First-principles data

| formula | system | theory | remark | result |
|---|---|---|---|---|
| H/GaN(0001), with the reaction site excluded from the H coverage | reaction SiH4(g) + NH2* → NH(SiH3)* + H2(g) (exchange with a surface group; the two bonds swap partners) at a surface Ga atom, 0.75 ML H coverage, H on an adjacent Ga, 1.05 nm² surface cell | ωB97M-V//r2SCAN+rVV10 | not checked against measurements; the surface rearranged as it relaxed | adsorption energy prior to reaction, negative for binding -0.62 eV; energy of reaction between isolated reactants and isolated products -0.57 eV; energy of reaction from isolated reactants to adsorbed products, before any product desorbs -0.84 eV; ΔE_des of the gaseous product 0.26 eV |
| SiPh(OMe)3 adsorbed on hydroxylated anatase TiO2(001), with 4.7 terminal OH per nm² | non-dissociative adsorption, θ = 0.39 nm⁻² | ωB97M-V//r2SCAN+rVV10 | not checked against measurements; the real surface's reconstruction is left out | adsorption energy, negative when adsorption is favourable -1.65 eV |
| unsupported (100) nanosheet comprising 6 cationic layers of m-HfO2 (P21/c) | ε_∥ = +3% (biaxial), no surface passivation | r2SCAN+rVV10 | not checked against measurements | average metal–oxygen bond distance for surface O bonded to 2 cations 1.97 angstrom; mean Bader charge q_B of μ_2-O at the surface -1.21 e; average metal–oxygen bond distance for surface O bonded to 4 cations 2.27 angstrom; mean Bader charge q_B of μ_4-O at the surface -1.38 e |
| amorphous SiO2 with 4.1 OH per nm², carrying the product of O-H* + Mo(C6H6)2 → O-Mo(C6H6)(C6H6·H)* | reaction Mo(C6H6)(C6H6·H)* + H2 → MoH(C6H6)(C6H6·H)* + H* (with that H on an atom that held the fragment, and then MoC12H14 leaves to the gas), supercell area of 1.45 nm² | r2SCAN+rVV10 | one patch of a glass that a learned potential made; the precursor's own reaction is doubtful; the slab has a lower form | d_H-O (new bond, product state) 1.01 angstrom; d_Mo-H (new bond, product state) 1.73 angstrom |
| a Si dangling bond (backed by two Si and one O) near the interface of HfO2/SiO2 on Si(001) (model 2) | 0.5 Å into the Si from interface 4, the lower (001) face of Si against SiO2, total charge 0, reaction: Si• + H2 → Si-H + H | RPBE + transition-state theory with a kT/h prefactor | one path at one site in one model; the released atom ends up bonded, not free; the same calculation in HSE06 missed its lab check | log10 of the zero-point-energy-corrected forward reaction frequency in Hz (s⁻¹) at 125 °C 1.5; log10 of the zero-point-energy-corrected forward reaction frequency in Hz (s⁻¹) at 400 °C 6.4; log10(k_reverse [s⁻¹]) at 125 °C, incl. ZPE 3.5; log10(k_reverse [s⁻¹]) at 400 °C, incl. ZPE 7.6 |
| a-Ga-Zn-O (cation ratio Ga:Zn = 5:1) | O atom (bonded to 3 Ga; 3.08 Å from the defect) at an O vacancy holding one H (charge +1; as H on metal; the missing O was bonded to 3 Ga; nearest metals Ga at 1.8 Å, Ga at 2.0 Å, Ga at 2.0 Å, Zn at 3.2 Å and Ga at 3.4 Å) | r²SCAN | not checked against measurements; a learned potential made the glass; includes a lasting rearrangement of the glass; without the cell's charged background, about 0.2 eV higher per unit of positive charge; with the core hole its sign may differ | initial-state O 1s core-level binding energy shift relative to the O average in the defect-free film -0.32 eV; initial-state O 1s core-level shift (CLS) from the same atom's binding energy in the pristine structure 0.15 eV |
| anatase-phase TiO2 with 1 Sr substituted for Ti and 2 H inserted interstitially in a cell of 8 formula units | lowest-energy configuration found, zero stress, space group P2 | r2SCAN+rVV10 | not checked against measurements | oxygen character of the valence-band-edge states 0.98; fractional contribution of titanium to the conduction band edge 0.96 |
| adsorbed HCOOH on an isolated S-deficient MoS2 monolayer, one out of every 16 upper-face S atoms being absent | non-dissociative adsorption, θ = 0.72 nm⁻² | HSE06-D3//r2SCAN+rVV10 | not checked against measurements | adsorption energy, negative when adsorption is favourable -0.36 eV |
| aqueous reaction HF + H13FSi9 (SMILES F[Si]12[SiH2][SiH]3[SiH2][SiH]([SiH2][SiH]1[SiH2]3)[SiH2]2) → H14F2Si9 (SMILES F[Si]1(F)[SiH2][SiH]2[SiH2][SiH2][SiH2][SiH]([SiH2]2)[SiH2]1) | non-ionized species at 1 mol·L⁻¹ in pure water, solvent not modeled explicitly | LC-ωPBE-D3(BJ)/SMD//B3LYP-D4 | checked against only a few measurements; the continuum hydrates HF too weakly | Gibbs free energy of reaction at 25 °C -91.4 kJ/mol |
| Pca2₁ ZrO2 with 6.25% Ge on the cation sites | (001) thin film under +1% epitaxial strain, equal biaxial, one Zr30Ge2O64 SQS supercell, single-domain, Cartesian 1 along the longest lattice vector of the polar cell, 3 along +P with fluorite as the zero of polarization | DFT-LDA | not checked against measurements | d33,f along the film normal -6.00 pm/V |
| 3C-GaP | Y_Ga defect, with 1 × 10²⁰ cm⁻³ of charge-neutral defects | PBEsol (partly with r2SCAN force constants) + T-matrix and Boltzmann transport | the same calculation in r2SCAN missed its lab check; from a small supercell, whose images affect the defect strongly | mode-averaged phonon-defect scattering rate at 0.5 THz with only the interatomic force constants (IFCs) perturbed 0.083 ns⁻¹; mode-averaged phonon-defect scattering rate at 1 THz with only the interatomic force constants (IFCs) perturbed 1.9 ns⁻¹; mode-averaged phonon-defect scattering rate at 1.5 THz with only the interatomic force constants (IFCs) perturbed 36 ns⁻¹; mode-averaged phonon-defect scattering rate at 2 THz with only the interatomic force constants (IFCs) perturbed 140 ns⁻¹; mode-averaged phonon-defect scattering rate at 3 THz with only the interatomic force constants (IFCs) perturbed 62 ns⁻¹ |
| an O vacancy with 2 N in place of 2 O beside it near the interface of amorphous SiO2 on amorphous InGaZnO4 (model 2) | 1.2 Å into the amorphous InGaZnO4 from interface 1 | HSE | one site in one model; the defect moves or rebonds away from this site; a nearby site is lower; a lower structure may be missing; includes a wider rearrangement of the stack; not checked against measurements | ΔE of passivation exchanging atoms with molecular N2 and O2 (negative means exothermic), E_F = midgap of amorphous InGaZnO4 8.41 eV |
| gaseous SeCl(NCO) | name: chloro(isocyanato)selenium | ωB97X-D3(BJ) | - | Se–Cl distance 2.150 angstrom; Se–N distance 1.817 angstrom; bond angle ∠(Cl–Se–N) 101 ° |
| the reactant complex of the gas-phase oxygen transfer RhCl(CO)2 + N2O → RhOCl(CO)2 + N2 | singlet | ωB97M-V//ωB97X-D3(BJ) | not checked against measurements | H_rel (298 K, separated reactants as zero) -60.4 kJ/mol |
| step with initial state cyclo[C(C(CH)(CH3))CHCHC(CH3)CHCH]* and final state cyclo[C(C(C)(CH3))CHCHC(CH3)CHCH]* + H* on Ru (0001) | - | rev-vdW-DF2 | this method missed its lab check | activation energy (E_a) relative to the adsorbed reactant state 0.36 eV |
| Cu monomer on Ta(110) with a quarter of the first-layer atoms replaced by Pb | - | GGA-PBEsol | the same calculation in r2SCAN+rVV10 missed its lab check on metal adatoms; the added element's arrangement is assumed | adsorption energy referenced to the isolated gas-phase atom (negative if bound) -3.638 eV |